DFT results

- tetragonal Ni$_{3}$Mg intermetallic (I4/mmm), using the Pd$_{3}$Mg cell parameters: DFT (LDA) total magnetic moment per atom 0.30 μB/atom
- monoclinic HfTa$_{2}$TiO$_{8}$ (hafnium tantalum titanium oxide) (P2/m): DFT-r2SCAN total magnetic moment per atom 0.16 μB/atom
- cubic FeSrBaSbO$_{6}$ (F$\bar{4}$3m): DFT-PBEsol total magnetic moment per atom 0.50 μB/atom
- cubic Mn$_{2}$CoMg intermetallic (F$\bar{4}$3m): DFT-r2SCAN (remark: not the ground state) total magnetic moment per atom 2.15 μB/atom
- orthorhombic MnCo$_{2}$B$_{4}$ (manganese cobalt boride) (Immm), spin spiral, turn angle 90°: DFT (LDA) total magnetic moment per atom 0.00 μB/atom
- tetragonal CrRh$_{2}$Pb intermetallic (I4/mmm), +2% equibiaxial strain in (001), other strain components zero: PBEsol+SOC total magnetic moment per atom 0.00 μB/atom
- orthorhombic SnIrMn$_{2}$Sc$_{3}$Ge$_{2}$ (Amm2), +1.5% uniaxial deformation along [010]: DFT-r2SCAN total magnetic moment per atom 0.77 μB/atom
- BaLa2FeO6 (R-3), on the lattice of BaSc2FeO6: DFT-PBEsol total magnetic moment per atom 0.20 μB/atom
- hexagonal iron telluride (P6$_{3}$/mmc): OFR2 total magnetic moment per atom 0.92 μB/atom
- monoclinic CaCdMn$_{8}$As$_{4}$ (calcium cadmium manganese arsenide) (P2/m): DFT-PBEsol (remark: doubtful: the cells may be in different spin or electronic states, so their differences needn't come from the stated change) total magnetic moment per atom 0.55 μB/atom
- hexagonal Fe$_{6}$ZnSi (iron zinc silicide) (P$\bar{6}$m2): MS2 total magnetic moment per atom 1.65 μB/atom
- orthorhombic PtCo$_{2}$SiGe (Amm2): v2-sregTM total magnetic moment per atom 0.00 μB/atom